Simulation summary

Task: estimate the HSE06 result for BiPbF7 (P-1, triclinic).
Answer: theoretical energy gap 2.68 eV